Simulation summary

With r2SCAN+rVV10, we obtain for non-crystalline Hf–La–Ta–O (21.5 at.% Hf, 10.4 at.% La, 2.8 at.% Ta and 65.4 at.% O) (remark: a learned potential made the glass) a density d of 8.23 g/cm3.
Calculations on Ta-Al-O glass (cation ratio Ta:Al = 83:17) with r2SCAN+rVV10 (remark: a learned potential made the glass) yield an electronic dielectric constant of 3.99 and a static dielectric constant of 17.4.
Calculations on strontium silicon magnesium oxide glass (Sr0.48Si0.35Mg0.17O1.35) with DFT-r2SCAN (remark: a learned potential made the glass) yield a per-atom formation energy of -3.120 eV/atom.
With DFT-r2SCAN, we obtain for Si-Y-O glass (cation ratio Si:Y = 79:21) (remark: a learned potential made the glass) a static dielectric constant of 6.010.
Calculations on glassy Ni-Si-Co (32 at.% Si and 18 at.% Co, balance Ni) with DFT-r2SCAN (remark: a learned potential made the glass; some cells are partly ordered) yield a harmonic specific heat at 100 K of 0.242 J/(g K), a harmonic specific heat at 150 K of 0.341 J/(g K), a harmonic specific heat at 200 K of 0.398 J/(g K), a harmonic specific heat at 250 K of 0.432 J/(g K), a harmonic specific heat at room temperature of 0.453 J/(g K) and a harmonic specific heat at 400 K of 0.476 J/(g K).
Calculations on silicon boron phosphorus oxide glass (Si0.37B0.34P0.29O1.975) with r2SCAN+rVV10 (remark: a learned potential made the glass) yield a minimum thermal conductivity at room temperature (Cahill-Pohl model) of 0.98 W/(m·K), a Cahill-Pohl minimum thermal conductivity at high temperature of 1.1 W/(m·K), a longitudinal sound speed c_L of 5.00 km s⁻¹ and a transverse elastic wave velocity of 3.02 km s⁻¹.
With r2SCAN+rVV10, we obtain for hafnium barium titanium oxide glass (Hf0.7Ba0.18Ti0.12O1.82) (remark: a learned potential made the glass) an electronic dielectric constant of 4.11 and a static dielectric constant of 18.7.
With r2SCAN with HSE06's shift, we obtain for amorphous Ta46Si36Hf18 oxide (remark: a learned potential made the glass) a calculated optical band gap E_g from the Tauc plot of 4.989 eV and a n at 633 nm of 1.842.